First-principles data

formula & symmetry & functional & result \\
\hline
Ba2ScMoO6 & I4/mmm & r2SCAN+U shifted to the HSE06 gap & zero-frequency electronic refractive index 2.26; electronic contribution to the dielectric constant 5.12; refractive index n (λ = 589 nm) 2.38; Δn(λ → ∞) 0.048; refractive-index anisotropy at 589 nm 0.033; photon energy at which the direct absorption coefficient reaches 1 μm⁻¹ 2.98 eV \\
C$_{2}$LiNa$_{5}$Ni$_{2}$O$_{14}$P$_{2}$ & Pm & r2SCAN+U & mean atomic volume 11.2 Å³ per atom \\